the reaction Rh(cod)(Cp)* → Rh(cyclo[CCHCHCHCH])(cod)* + H* on Rh(111), cod: 1,5-cyclooctadiene
functional: r2SCAN+rVV10//rev-vdW-DF2
remark: the same calculation in rev-vdW-DF2 missed its lab check; the slab's lower magnetic state isn't used
activation barrier from the adsorbed reactant: 0.53 eV
energy of the transition state relative to the gas-phase reactant: -1.40 eV

AlH<sub>3</sub>(ads) → AlH<sub>2</sub>(ads) + H(ads) on Al-terminated RuAl(100)
functional: r2SCAN+rVV10//rev-vdW-DF2
remark: the same calculation in rev-vdW-DF2 missed its lab check
activation barrier from the adsorbed reactant: 1.09 eV
energy of the transition state relative to the gas-phase reactant: -1.59 eV

the reaction CH2C(CH)N* → CH2CN* + CH* on Si-terminated TaSi2(10-12)
functional: r2SCAN+rVV10//rev-vdW-DF2
remark: the same calculation in rev-vdW-DF2 missed its lab check
activation barrier from the adsorbed reactant: 0.75 eV

dissociation of adsorbed MoOF<sub>3</sub> into adsorbed MoOF<sub>2</sub> and F on O-precovered Mo(110) (10.7 O atoms per nm²), 1.12 nm² cell
functional: optB88-vdW//rev-vdW-DF2
remark: the same calculation in rev-vdW-DF2 missed its lab check on clean surfaces' barriers; the layer rearranges into a higher form than its reference, and a lower one may exist; the layer has a lower arrangement that the search missed
activation barrier from the adsorbed reactant: 0.72 eV

Cp–SiCl<sub>2</sub> bond cleavage in adsorbed cyclo[CH(SiCl<sub>2</sub>)CHCHCHCH] on Si-terminated tetragonal MoSi<sub>2</sub>(112) (both fragments adsorbed)
functional: RPBE//rev-vdW-DF2
remark: the surface itself rearranges
activation barrier from the adsorbed reactant: 1.10 eV

Al(CH<sub>3</sub>)F<sub>2</sub>* dissociation to Al(CH<sub>3</sub>)F* + F* at the (0001) surface of ruthenium
functional: rev-vdW-DF2
remark: this method missed its lab check
activation barrier from the adsorbed reactant: 0.96 eV
energy of the transition state relative to the gas-phase reactant: -0.45 eV

dissociation step *CCC → *C2 + *C on the (111) facet of Ir
functional: rev-vdW-DF2
remark: this method missed its lab check
activation barrier from the adsorbed reactant: 1.05 eV

Co(PF<sub>3</sub>)* → Co* + PF<sub>3</sub>* step on aluminum/cobalt-terminated CoAl(110)
functional: optB88-vdW//rev-vdW-DF2
remark: the same calculation in rev-vdW-DF2 missed its lab check; the saddle has no imaginary mode on a rigid slab; an earlier saddle may be higher; the saddle is mainly another motion than the bond's breaking; the top lies below the separated reactants or products
activation barrier from the adsorbed reactant: -0.04 eV

Mo(NH<sub>2</sub>)(HF)F<sub>2</sub>* dissociation to Mo(NH<sub>2</sub>)F<sub>2</sub>* + HF* on β-Mo<sub>2</sub>N(001) (Mo/N termination)
functional: r2SCAN+rVV10//rev-vdW-DF2
remark: the same calculation in rev-vdW-DF2 missed its lab check
activation barrier from the adsorbed reactant: 0.26 eV

OH* → H* + O* on the Si-terminated IrSi(011) surface (b < a < c setting)
functional: RPBE//rev-vdW-DF2
activation barrier from the adsorbed reactant: 1.49 eV

splitting of Al(C2H5)Cl2* into AlCl2* + C2H5* on the mixed aluminum/scandium-terminated Al3Sc(111) surface
functional: r2SCAN+rVV10//rev-vdW-DF2
remark: the same calculation in rev-vdW-DF2 missed its lab check
activation barrier from the adsorbed reactant: 0.77 eV
energy of the transition state relative to the gas-phase reactant: -1.09 eV

cleavage of C<sub>2</sub>H<sub>2</sub>* into 2 CH* on Si-terminated WSi<sub>2</sub>(112) in its tetragonal phase
functional: optB88-vdW//rev-vdW-DF2
remark: the same calculation in rev-vdW-DF2 missed its lab check; the surface itself rearranges
activation barrier from the adsorbed reactant: 0.95 eV
energy of the transition state relative to the gas-phase reactant: -1.22 eV

Ir(CH<sub>2</sub>CHCH<sub>2</sub>)(CO)<sub>2</sub>(ads) → Ir(CH<sub>2</sub>CHCH<sub>2</sub>)(CO)(ads) + CO(ads) on mixed-terminated (Al/Ir) IrAl(110)
functional: RPBE//rev-vdW-DF2
activation barrier from the adsorbed reactant: 0.20 eV

SiFN(CH<sub>3</sub>)<sub>2</sub>(ads) → SiN(CH<sub>3</sub>)<sub>2</sub>(ads) + F(ads) on Si-terminated Mo<sub>3</sub>Si(110)
functional: RPBE//rev-vdW-DF2
activation barrier from the adsorbed reactant: 0.85 eV

SiH<sub>2</sub>F<sub>2</sub>* ⟶ SiHF<sub>2</sub>* + H* at the Si-terminated (011) facet of PtSi (lattice constants b < a < c)
functional: RPBE//rev-vdW-DF2
remark: the reactant is unbound in this method, so this means little
activation barrier from the adsorbed reactant: 0.34 eV

bond scission of adsorbed CH<sub>3</sub>OH that gives CH<sub>3</sub>* and OH* on Si-terminated C54-type TiSi<sub>2</sub>(111)
functional: r2SCAN+rVV10//rev-vdW-DF2
remark: the same calculation in rev-vdW-DF2 missed its lab check; a structure isn't fully relaxed
activation barrier from the adsorbed reactant: 0.93 eV
energy of the transition state relative to the gas-phase reactant: 0.37 eV